DFT results

rhombohedral Ag4Se8Sn3 (R-3m, No. 166), (10-11) face by r2SCAN+rVV10 -> work function 4.86 eV
hexagonal Ga3PdSr2 (P-6m2, No. 187), (11-24) face by DFT (r2SCAN) -> work function 3.24 eV
orthorhombic MgS3Zn2 (Cmc2_1, No. 36), temperature: 300, mass of: Mg, mass: 65.4 by Boltzmann equation in the hybrid HSE06, with Mg's mass set to 65.4 -> share of the lattice thermal conductivity that is tunnelling between modes at 300 K by the Boltzmann equation in HSE06, with one element's mass changed 1.06 %, share of the heat-carrying phonons' scattering that is by four-phonon collisions at 300 K by the Boltzmann equation in HSE06, with one element's mass changed 18.0 %, free path beyond which half of the heat is carried at 300 K by the Boltzmann equation in HSE06, with one element's mass changed 281.3 nm, lattice thermal conductivity along a at 300 K by the Boltzmann equation in HSE06, with one element's mass changed 24.53 W/(m K), lattice thermal conductivity along b at 300 K by the Boltzmann equation in HSE06, with one element's mass changed 25.61 W/(m K), lattice thermal conductivity along c at 300 K by the Boltzmann equation in HSE06, with one element's mass changed 24.85 W/(m K)
tetragonal ClO2PbSb (I4mm, No. 107) by HSE06+D3 -> energy of formation -1.29 eV per atom
NiAs-type TiSb (P63/mmc), (10-12) surface by r2SCAN+rVV10 -> work function 4.17 eV
MgCr2V2Se8 (Imm2) by hybrid DFT (HSE06) -> calculated band gap 0.29 eV
monoclinic AgO2Pt (P2/m, No. 10) by HSE06, with r2SCAN's spin-orbit correction -> calculated band gap in the photodiode 1.67 eV
thortveitite-type Ge2O7Sc2 (C2/m, No. 12), gap: G0W0 by the Bethe-Salpeter equation (on r2SCAN's bands) -> binding energy of the lowest singlet exciton by the Bethe-Salpeter equation 1.177 eV, height of the first bright exciton above the lowest singlet 0.000 meV, separation of the lowest singlet from the first that isn't dark 0.000 meV, total oscillator strength of the first bright exciton 0.33 per nm³, best-polarised oscillator strength of the first bright exciton 1.0 per nm³, height of the lowest singlet exciton above the lowest triplet 49.5 meV